With optB88-vdW, we obtain for YAgO2 (P63/mmc) (+3.6% biaxial strain in the (0001) plane) a cell volume per atom of 17.6 Å³ per atom.
With PBEsol, we obtain for Ta2Ru2PtCo3 (C2/m) a crystal density of 14.67 g cm⁻³, a mean NN distance of 2.632 Å, a unit-cell parameter a of 9.061 Å, a b-axis length of 5.362 Å, a lattice constant c of 5.333 Å and a lattice angle β of the conventional cell of 125.1 degrees.
With PBEsol, we obtain for GaAlB₂N₄ (#38) (+2% uniaxial strain along [100]) a unit-cell parameter a of 2.861 Å, a b-axis length of 5.606 Å, a lattice constant c of 8.295 Å, a crystal density of 4.353 g cm⁻³, a mean NN distance of 1.697 Å and a smallest first-neighbour distance of gallium of 1.885 Å.
With PBEsol, we obtain for indium monoarsenide (#205) a Hill-averaged shear modulus G_H of 26.58 GPa, a Hill-averaged Young's modulus of 68.69 GPa, a C11 of 88.97 GPa, a C12 of 38.11 GPa, a C44 of 27.38 GPa and a Poisson's ratio (Hill) of 0.292. Experimentally, InAs (F-43m) has a shear modulus of 28 GPa, a Young's modulus of 74 GPa and a Poisson's ratio of 0.3.